DFT results

Within r2SCAN, a Ga atom (bonded to 5 O; to 4 O without the defect; 3.88 Å from the defect) at an O vacancy holding one H (charge -1; as H on metal; the missing O was bonded to 1 In, 2 Ga and 1 Zn; nearest metals Zn at 1.5 Å, Ga at 1.8 Å, Ga at 2.1 Å, Zn at 2.6 Å and In at 3.6 Å) in amorphous In-Ga-Zn-O (In:Ga:Zn = 2:3:1) (remark: such values missed their lab check; a learned potential made the glass; metals trap two of the electrons, and in HSE06 such forms are almost never as stable as charge +1) is found to have a ⁷¹Ga QCC (C_Q) of -12.0 MHz and an asymmetry η_Q of the quadrupole coupling tensor of 0.52.
Within transition-state theory on r2SCAN+rVV10, the reaction Hf(NEtMe)4 → C12H31HfN4* + H* (by C-H scission; Hf(NEtMe)4 = tetrakis(ethylmethylamido)hafnium) at a full inhibitor layer of butanethiol (bound by BuSH → C4H9* + S* + ½ H2; 2.7 per nm²), less one molecule per cell, on clean tungsten (110) surface (lateral cell area 1.48 nm², under 10 Pa of gas) (remark: not checked against measurements; with estimated vibrations) is found to have an Arrhenius E_a of the reaction from the adsorbed state at 250 °C of 0.29 eV, a log10 of the attempt frequency for reaction from the adsorbed state in s⁻¹ at 250 °C of 9.4, a log10 of the rate constant from the adsorbed state in s⁻¹ at 250 °C of 6.6 and a log10 of the reactive sticking coefficient at 250 °C of -2.7.
Within r2SCAN-D4//ωB97X-D3(BJ), gaseous V(SH)4⁻ (triplet, anion of: tetrakis(sulfanyl)vanadium) (remark: the singlet is spin-contaminated, so the true gap is probably about twice this) is found to have a triplet-to-singlet electronic energy change of 0.63 eV.
Be12 Mo1 in I4/mmm, No. 139 (structure optimized with r2SCAN) was studied in r2SCAN + Boltzmann transport with a constant mean free path (remark: not checked against measurements), where its transverse orbital magnetoresistance Δρ/ρ at Bλ = 100 T nm (averaged over three axes) equals 2.9 %, its transverse orbital magnetoresistance Δρ/ρ at Bλ = 1000 T nm (averaged over three axes) equals 71 %, its orbital Δρ/ρ (B ∥ I, three-axis average, Bℓ = 100 T nm) equals 1.2 % and its orbital Δρ/ρ (B ∥ I, three-axis average, Bℓ = 1000 T nm) equals 17 %.
Within harmonic transition-state theory on RPBE//rev-vdW-DF2, surface decomposition of SiCl3I* to SiCl3* + I* on the Si termination of CoSi2(111) is found to have a log10 of the reverse rate constant in s⁻¹ at 300 °C, per site at unit coverages of -1.6 and a log10 of the reaction probability per incident gas molecule at 300 °C of -13.2.
Within HSE06, an O vacancy in a stack of amorphous HfO2 between TaN(001) electrodes (2.1 Å from the electrode's outer plane at interface 1, at a site bonded to 3 Hf + 1 Ta, 8.0×10¹³ per cm²) (remark: one site in one model; not checked against measurements) is found to have a defect formation energy at the electrode Fermi level, referenced to O2 molecules of 6.15 eV, an energy to transfer this site's O into an inner interstitial site of the electrode (negative if energetically favourable) of 5.62 eV, a scavenging energy for moving this site's O into an existing N vacancy in the electrode (negative = favourable) of 4.61 eV and a ΔE for O transfer from this site to the nearest interface (negative = exothermic) of 1.11 eV.
A substitutional Gd impurity at the C site (GdC) in 4H-SiC in P63mc, No. 186 (lattice site of multiplicity 2 and Wyckoff letter a, bonded to 4 Si, bond lengths averaging 1.89 Å) was studied in r2SCAN, where its nearest-neighbor Gd-C distance (charge state +5) equals 2.51 Å, its displacement of Gd from the lattice site in charge state +5 equals 0.99 Å, its nearest-neighbor Gd-C distance (charge state +4) equals 2.49 Å, its displacement of Gd from the lattice site in charge state +4 equals 0.99 Å, its nearest-neighbor Gd-Si distance (charge state +3) equals 2.37 Å and its displacement of Gd from the lattice site in charge state +3 equals 1.00 Å.
Within r2SCAN+rVV10//rev-vdW-DF2, SiHF3 adsorbate on IrSi(011) with Si termination, indexed with axes b < a < c (remark: the same calculation in rev-vdW-DF2 missed its lab check on binding energies) is found to have a Gibbs free energy change on adsorption (harmonic) at 200 °C and 10 Pa of 0.77 eV, a Gibbs free energy change on adsorption (harmonic) at 300 °C and 10 Pa of 0.98 eV and a Gibbs free energy change on adsorption (harmonic) at 400 °C and 10 Pa of 1.19 eV.
Within r2SCAN+rVV10, one platinum atom on an unsupported hexagonal BN monolayer with a 21.8° tilt boundary of five- and seven-membered rings, with N-N bonds (at the saddle point for penetration through the sheet) is found to have a deformation energy of the sheet of 6.73 eV.
Within r2SCAN on r2SCAN+rVV10 geometries, intact adsorbed benzotriazole on bare Si(100) slab with p(2×2) dimer buckling (at a coverage of 0.85/nm²) is found to have an adsorbate-induced vacuum level shift relative to the adsorbate-free surface of -1.57 eV.
An O atom (bonded to 1 In, 1 Ga and 1 Zn; 3.17 Å from the defect) at an O vacancy (charge 0; the missing O was bonded to 1 In and 3 Zn; nearest metals In at 1.6 Å, Zn at 1.8 Å, Zn at 2.2 Å, Zn at 2.6 Å and In at 3.2 Å) in amorphous InGaZnO4 was studied in LAK on r2SCAN geometries (remark: such values missed their lab check; a learned potential made the glass), where its ¹⁷O C_Q equals 3.73 MHz.
Within binary-encounter-Bethe (BEB) theory on Hartree-Fock orbitals with an ωB97M-V threshold, gaseous B(O)Me (name: methyloxoboron) (remark: not checked against measurements) is found to have a k_ion (Maxwellian electrons, k_BT = 2 eV) of 4.3e-17 m³/s, a k_ion (Maxwellian electrons, k_BT = 3 eV) of 5.3e-16 m³/s, a k_ion (Maxwellian electrons, k_BT = 5 eV) of 4.8e-15 m³/s and a k_ion (Maxwellian electrons, k_BT = 10 eV) of 3.1e-14 m³/s.
Reacted NEt3 (turned into C6H16N (with H from the slab, with no bond to the surface)) on TiN(111) with a mixed O/OH termination (O:OH = 2:1) filling all sites of the next N layer (at a coverage of 1.08/nm²) was studied in r2SCAN on r2SCAN+rVV10 geometries (remark: an idealized termination; other products may be lower), where its Φ_(surface+adsorbate) equals 1.98 eV.
Within r2SCAN+rVV10, Lu,Ta-codoped polar orthorhombic Hf0.5Zr0.5O2 (Pca2₁) with 6.25% Lu and 6.25% Ta on the cation sites (σ = 0, Hf14Zr14Lu2Ta2O64 SQS (one configuration), monodomain, direction 1 = longest axis, direction 3 = +P defined from the fluorite structure) (remark: not checked against measurements) is found to have an elastic constant C11 of 386 GPa, an elastic constant C22 of 398 GPa, an elastic constant C33 of 385 GPa, an elastic constant C23 of 130 GPa, an elastic constant C13 of 114 GPa and an elastic constant C12 of 150 GPa.
Within harmonic transition-state theory on rev-vdW-DF2, F atom transfer from adsorbed CF2CCHC(CF2)O to the Al-terminated θ-CuAl2(001) surface, leaving CFCCHC(CF2)O* (remark: this method missed its lab check on barriers) is found to have a log10 of the rate constant of the forward reaction in s⁻¹ at 200 °C of 11.1, a log10 of the rate constant of the forward reaction in s⁻¹ at 300 °C of 11.4, a log10 of the rate constant of the forward reaction in s⁻¹ at 400 °C of 11.5 and a log10 of the reverse rate constant in s⁻¹ at 300 °C, per site at unit coverages of -6.1.
The reaction H* + H* → H2(g) (recombinative desorption) at two bonded surface atoms (Ge-H and Ge-H) on Si(110):H (1.25 nm² surface cell) was studied in transition-state theory on HSE06-D3(BJ)//r2SCAN+rVV10 with a ωB97M-V cluster correction (remark: r2SCAN+rVV10 missed its lab check on barriers; a higher saddle may lie on the way; other bonds change too; the surface rearranged as it relaxed), where its decadic logarithm of the kinetic constant for passing over the barrier, k in s⁻¹, at 400 °C equals -5.8, its decadic logarithm of the kinetic constant for passing over the barrier, k in s⁻¹, at 600 °C equals -1.3, its decadic logarithm of the kinetic constant for passing over the barrier, k in s⁻¹, at 800 °C equals 1.5 and its decadic logarithm of the kinetic constant for passing over the barrier, k in s⁻¹, at 1000 °C equals 3.5.
the isolated neutral Ge–Hf diatomic system (lowest state found, a positive value means Hf is the positive end of the dipole) was studied in scalar-relativistic r2SCAN, where its dipole moment at a separation of 0.35 Å equals -0.72 D, its dipole moment at a separation of 0.4 Å equals 1.50 D, its dipole moment at a separation of 0.45 Å equals 2.90 D, its dipole moment at a separation of 0.5 Å equals 3.26 D, its dipole moment at a separation of 0.6 Å equals 4.88 D and its dipole moment at a separation of 0.7 Å equals 4.34 D.
the reaction AlH2(acac)* → AlH2* + acac* on Al-terminated RuAl(100) (acac: acetylacetonate) was studied in RPBE//rev-vdW-DF2 (remark: an earlier saddle may be higher), where its transition-state energy relative to the adsorbed reactant equals 1.11 eV and its saddle-point energy with respect to the gaseous reactant equals -0.33 eV.
Within PBEsol, polar orthorhombic (Pca21) Hf0.5Zr0.5O2 with Al on 6.25% of the cation sites, Ga on 6.25% of the cation sites and compensating vacancies on 3.12% of the O sites (stress-free, one quasi-random Hf14Zr14Al2Ga2O62 cell) (remark: not checked against measurements; the polar phase is strongly distorted) is found to have an ε_∞ (mean) of 5.10.
Within r2SCAN+rVV10, the band of the symmetric N-H stretch of weakly hydrogen-bonded NH2 bonded to Si (2 modes per cell) at the reacting site after the step N-H* + Si(nPr)Cl3 → N-Si(nPr)Cl2* + HCl on β-Si3N4(0001) with 6.0 NH2 and 6.0 NH per nm² (1.5 nm² cell) (remark: not checked against measurements; the product may have lower forms) is found to have an IR intensity per cell from the dynamic dipole normal to the surface of 10 km/mol.
the acetic acid attack in water that cleaves the Ge–O bond of a Ge(OH)3-OGe(OH)3 cluster used to model GeO2 (3 additional explicit H₂O, etchant at 1 mol L⁻¹, associative reaction path) was studied in ωB97M-V/SMD//B3LYP-D4 (remark: this method missed its lab check), where its electronic energy of the post-reaction complex with respect to the separated reactants equals -49.3 kJ/mol.
Within r2SCAN+rVV10//rev-vdW-DF2, the O-transfer step from adsorbed POF3 to the Ru(0001) surface, POF3* → PF3* + O* (remark: not checked against measurements) is found to have a ΔE_rxn (species adsorbed separately) of -1.25 eV.
The reaction Si-O + HCl → Si-Cl + H-O of one molecule with one Si-O bond in Si30C10O55H30 supercell representing OSG (SiCOH) with 1 terminal methyl per 3 Si (attack on Si bonded to 4 O, cleaving one typical 1.62 Å bond to O that bridges 2 Si at 132°) was studied in r2SCAN+rVV10 (remark: the glass is a bond-switching model; the highest of 2 saddles), where its calculated HOMO–LUMO gap of the transition-state cell at Γ equals 5.40 eV.
the reaction CH3NCH2* → CH3NCH* + H* on Si-terminated ZrSi2(021) (axes c < a < b) was studied in r2SCAN+rVV10//rev-vdW-DF2 (remark: the same calculation in rev-vdW-DF2 missed its lab check), where its transition-state energy relative to the adsorbed reactant equals 0.88 eV and its saddle-point energy with respect to the gaseous reactant equals -1.10 eV.
an interstitial O2 molecule in amorphous In-Ga-Zn oxide (In:Ga:Zn = 2:1:2) (at a site beside a void where it rests at charge 0 as a triplet O2 molecule, with O bonded to Zn at 2.45 Å, and O bonded to no metal, Fermi level at the conduction band minimum, against O2 gas) was studied in HSE06 (remark: a learned potential made the glass; not checked against measurements, and a related check on crystals missed; without dispersion; one site in one model; includes a lasting rearrangement of the glass), where its energy required to form the defect in charge state 0 equals 1.58 eV.
A Si atom (bonded to 3 Si at 2.36 to 2.38 Å and 1 Ge at 2.43 Å; 5.6 Å from the defect's centre; 1.8 Å into the Si0.75Ge0.25 from the Si0.75Ge0.25/SiO2 interface at the channel's upper face) at interstitial H (charge -1; 1.4 Å into the amorphous SiO2 from the Si0.75Ge0.25/SiO2 interface at the channel's upper face) in a stack of HfO2/SiO2 on Si0.75Ge0.25(001) strained to Si was studied in PBEsol ΔSCF on HSE06 geometries (remark: atoms' shifts narrowly missed their lab check; one small model of the interface; the alloy is an ordered stand-in; the frozen core made Si's shifts 12% too large in test molecules), where its Si 2p XPS chemical shift relative to the average binding energy inside defect-free Si0.75Ge0.25 equals -0.29 eV, its Si 2p binding energy shift due to initial-state effects, relative to the line averaged over the Si0.75Ge0.25 interior before the defect is introduced equals -0.39 eV and its Si 2p CLS, final-state term (zero at the mean line inside defect-free Si0.75Ge0.25) equals 0.10 eV.
Within HSE06 on r2SCAN+rVV10 geometries, Ce-alloyed polar Pca2₁ HfO2 with Ce on 6.25% of cation sites (film orientation (001), biaxial strain -2%, one Hf30Ce2O64 SQS, switching path: uniform, polar ↔ spacer layer swap) (remark: not checked against measurements) is found to have a ΔE_sw (switching barrier) of 66.3 meV per formula unit.
Within ωB97M-V/SMD//B3LYP-D4, the third transition state in the aqueous cleavage of the Si-Si bond of SiH2(OH)-Si(SiH3)2GeH3 (a cluster model of SiGe) by HF2⁻ (3 further explicit waters, etchant at 1 mol/L, associative path; at this point: Si-Si breaks and H transfer) is found to have a Si–Si(leaving group) Wiberg bond index of 0.34, an IAO net charge q(Si) of the central atom of 1.31 e and an IAO partial charge of the leaving silicon atom of -0.37 e.
A H–H defect pair (H_i–H_i) in zinc-blende BAs (charge 0, atom: B with 1 H at 1.18 Å and 3 As at 2.03 to 2.04 Å, 1.2 Å from the defect) was studied in HSE06 ΔSCF on r2SCAN geometries (remark: such values missed their lab check, which had only other elements), where its B 1s core-level shift (CLS) referenced to the ideal bulk crystal equals -0.98 eV.
gaseous GaCl2(NEt2)⁺ (doublet, cation of: dichloro(diethylamido)gallium) was studied in ωB97X-D3(BJ), where its r(Ga-Cl) (center to ligand) equals 2.080 Å, its distance between Ga and N equals 1.954 Å, its ∠Cl–Ga–Cl equals 133 deg, its smallest angle between Ga–Cl and Ga–N bonds at the same Ga atom equals 113 deg and its max. bond angle Cl-Ga-N equals 114 deg.
Within rev-vdW-DF2, HBr on clean Cu(111) (intact molecule, surface coverage 1.14 nm^-2) (remark: the same calculation in r2SCAN+rVV10 missed its lab check; at best metastable, as a reacted form is lower in r2SCAN+rVV10) is found to have an E_ad (negative values indicate attraction to the surface) of -0.24 eV.
Within r2SCAN, Al-terminated CsCl-type NiAl(100) with one surface Al vacancy per cell (slab cell with in-plane area A = 131 Å^2) (remark: not checked against measurements) is found to have a share of surface-reflected electrons that conserve k∥ of 0.84 and a fraction of electrons undergoing interband reflection of 0.02.